When NiPS (P2_13) is calculated with r²SCAN, the rms atomic displacement of nickel per Cartesian direction at 0 K is 0.040 Å, the rms atomic displacement of phosphorus per Cartesian direction at 0 K is 0.046 Å and the rms atomic displacement of sulfur per Cartesian direction at 0 K is 0.046 Å.